## CaMgLa2 intermetallic (space group P4mm, tetragonal), (1 1 0) face, 13.0 Å thick layer
DFT (LDA) results
work function: 3.0 eV

## CuInSn intermetallic (space group F-43m, cubic), (1 1 0) face, 17.8 Å thick layer
DFT-HSE06 results
work function: 4.3 eV

## zirconium titanium nitride (Zr2TiN) (space group Immm, orthorhombic), (0 1 0) face, 4.1 Å thick layer
r2SCAN+SOC results
work function: 3.2 eV

## Pd8ZnIn2 intermetallic, (110) thin film, ca. 12 Å thick, in the ordered crystal's own setting, outermost In sites occupied by Cd
DFT-PBEsol results
work function: 4.7 eV